Q: What does r2SCAN+rVV10 give for tetragonal Cd$_{2}$SnSiAs$_{4}$ (I$\bar{4}$)?
A: The shear modulus G is 29 GPa and the Young modulus is 76 GPa.